{"compound": "copper (Cu)", "space_group": "Fm-3m, No. 225", "system": "(100) cleavage through a layer of substitutional Ru on Cu sites, 1 Ru per 4 primitive in-plane unit cells (planar density 3.92 × 10¹⁴ cm⁻²), electrically neutral cell, fracture plane between layers initially 1.79 Å apart", "method": "r²SCAN", "largest local moment μ_max for a cleavage gap opened by 0.56 Å without relaxation [μ_B]": 0.70, "largest local moment μ_max for a cleavage gap opened by 0.65 Å without relaxation [μ_B]": 0.79, "largest local moment μ_max for a cleavage gap opened by 0.9 Å without relaxation [μ_B]": 1.03, "largest local moment μ_max for a cleavage gap opened by 1.4 Å without relaxation [μ_B]": 1.25, "largest local moment μ_max for a cleavage gap opened by 2.2 Å without relaxation [μ_B]": 1.31, "max. atomic magnetic moment (rigid cleavage, fully separated) [μ_B]": 1.32}
{"compound": "Co", "space_group": "P63/mmc", "system": "cleavage through a sheet of Ca on Co sites in the (0001) plane, 4.78 Ca per nm² or 1 per 4 primitive cells of the plane, neutral cell, cut between atomic planes 1.98 Å apart", "method": "GGA-PBEsol", "largest local moment μ_max for a cleavage gap opened by 0.25 Å without relaxation [μ_B]": 1.67, "largest local moment μ_max for a cleavage gap opened by 0.45 Å without relaxation [μ_B]": 1.73, "largest local moment μ_max for a cleavage gap opened by 0.57 Å without relaxation [μ_B]": 1.75, "largest local moment μ_max for a cleavage gap opened by 0.65 Å without relaxation [μ_B]": 1.76, "largest local moment μ_max for a cleavage gap opened by 0.9 Å without relaxation [μ_B]": 1.79, "largest local moment μ_max for a cleavage gap opened by 1.4 Å without relaxation [μ_B]": 1.81}